DFT results

KNa2NbBr8 in P-1; r2SCAN+rVV10; mean electron effective mass: 3.00 electron masses
Tl2U2S5 in Cmce; r2SCAN+rVV10; mean electron effective mass: 25.00 electron masses
CaSn3(P2O7)2 in P21/c; r2SCAN; mean electron effective mass: 2.70 electron masses
BiCuP2Se6 in P-31c; r2SCAN+rVV10; mean electron effective mass: 0.22 electron masses